DFT results

[Zr(C₅H₇O₂)₂(H₂O)₄]²⁺(aq), square antiprismatic, singlet, ligand bound by 4 carbonyl O; ligand, in any protonation state: acetylacetonate / B3LYP-D4/C-PCM with 12 explicit outer waters / average bond distance between Zr and the ligand's carbonyl O: 2.168 angstrom / average Zr–OH₂ bond length: 2.255 angstrom / number of H-bonds donated by the solute to the outer waters: 8 / no. of H-bonds accepted from outer H₂O: 1